First-principles data

At the HSEsol level, the (112̄0) surface plane of KCrOsO₆ (space group P312) (10.2 Å thick film) (remark: not the ground state) shows a magnetic moment of 0.2 μ_B/atom.
At the optB88-vdW level, Sr substituting for Y in YB2C2 (space group I4/mcm) (1 in 8) (remark: doubtful: it includes the strain energy of another functional's geometry) shows a substitution energy of 0.8 eV.
At the rMS-RPBEl level, Cs₂UI₆ (space group Fm3̄m) (remark: doubtful) shows a N(E) within ~0.4 eV of EF of 0.770 states/eV per atom and a spin polarisation near the Fermi level of 99.50 %.
According to PBEsol+SOC, the (1 0 0) surface plane of CsGaBr₄ (space group Pnma) (12.2 Å thick film) has a calculated smallest direct gap of 3.320 eV.
At the optB88-vdW level, the (112̄0) surface plane of LiAgC₂ (space group P6̄m2) (5.6 Å thick film) (remark: doubtful: it includes the strain energy of another functional's geometry) shows a surface energy of 0.4 J/m2.
At the PBEsol level, the (112̄0) surface plane of PtCuAl (space group P3̄m1) (4.2 Å thick film) shows a WF of 4.8 eV.
According to PBEsol, VPd (space group P4/nmm) has a calculated band gap Eg of 0.0 eV.
At the LDA level, Cd substituting for Si in A15 Mo3Si (space group Pm-3n) (12.5% Cd) shows a N(E) within ~0.4 eV of EF of 0.486 states/eV per atom.
At the SevenNet-l3i5 (machine-learned potential) level, BaSrW₂O₈ (space group I4̄m2) shows a minimum optical phonon frequency ω_min at the Γ point (imaginary modes negative) of 54.42 cm^-1.
At the HSE06 level, a neutral barium vacancy defect (Vac_Ba) in BaRuCoO₅ (space group C2/c) (32 atoms per supercell) (remark: doubtful) shows a calculated width of the largest electronic gap close to EF of 1.181 eV, a calculated energy gap between occupied and unoccupied states of 1.181 eV, a M_tot per cell of 6 Bohr magnetons and a largest atomic spin magnetic moment of 3.059 Bohr magnetons.
At the HISS level, the (112̄0) surface plane of TlGeSbBr₆ (space group P312) (14.3 Å thick film) shows an E_vac − E_CBM of 3.5 eV.
At the HSE06 level, TaNbO₅ (space group C2) shows a length of lattice vector a of 12.78 Å, a lattice constant b of 4.879 Å and a cell length c of 5.553 Å.
At the rMS-RPBEl level, Na₄MgZnCl₄Br₄ (space group Immm) (remark: doubtful: it includes the strain energy of another functional's geometry) shows a formation energy referenced to the Cmmm phases of Na₂MgCl₂Br₂ and Na₂ZnCl₂Br₂ of 0.560 meV/atom.
According to HSE06, the (0 1 0) surface plane of RuSb (space group Pnma) (7.6 Å thick film) has a N(E) within ~0.4 eV of EF of 0.653 states/eV per atom.
According to HSE06, Bi₂Ti₂O₇ (space group C2/m) has an E_f of -2.3 eV per atom.
According to HSE06, a neutral oxygen vacancy defect (Vac_O) in Ba₇Bi₃O₂ (space group I4/mmm) (24 atoms per supercell) has a N(E) within ~0.4 eV of EF of 0.539 states/eV per atom.